1. Mo(110), with half a layer of O in threefold hollows (2×1), surface Mo atom (bonded to H, O and 10 Mo, and to Br of the adsorbate; 1.1 Å below the adsorbate-free surface's top heavy atom) beside reacted HBr (split into Br (on Mo) and H (on Mo)), coverage 0.89 per nm²: r²SCAN on r²SCAN+rVV10 geometries (remark: other products may be lower) Bader charge on Mo in the ground state 0.60 e, q_Bader(Mo) with the core hole (hole charge included) 0.15 e